## 10H-SiC (P3m1), -1% uniaxial strain along [1-100]
GLLB-SC results
hole mass (harmonic mean over directions): 0.707 m_e
expt.: unstrained SiC (4H, P63mc): hole mass = 1 m_e (300 K)